First-principles data

H-decorated O vacancy near the interface of amorphous Al2O3 on amorphous SiO2, 5.2 Å into the a-Al2O3 from interface 1
functional: HISS
remark: one site in one model; the passivant doesn't stay bonded at the defect; includes a wider rearrangement of the stack; its depth differs with its charge; the same calculation in HSE06 missed its lab check
+3/+1 CTL referenced to the VBM of amorphous Al2O3: 4.28 eV